DFT results

At the a device simulation on DFT inputs level, HgIn2O4 in Fd-3m (wavelength: 355, thickness: 2000, diameter: 50, bias: 3, gap: HSE06, bands: semilocal, hole mobility: 20) (remark: with an input set by hand) shows a μp in the photodiode of 20.0 cm2/V·s.